First-principles data

Compound, Symmetry, Case, Functional, Result
Hf2TlN, P63/mmc, -, PET-OMat-S (machine-learned potential), Hill shear modulus 67.15 GPa; VRH Young's modulus 173.0 GPa; elastic stiffness coefficient c11 227.0 GPa; elastic stiffness coefficient c12 76.87 GPa; elastic stiffness coefficient c13 105.1 GPa; elastic stiffness coefficient c33 198.7 GPa
indium oxychloride, "Pmmn, orthorhombic", -, HSE06+D3(BJ), theoretical electronic band gap 4.06 eV
In4Al2As3P3, "P3m1, trigonal", -, PBEsol, average electron effective mass 0.06 mₑ
Cd5SSe3Te, R3m, at 8 GPa, HSE06, theoretical electronic band gap 1.02 eV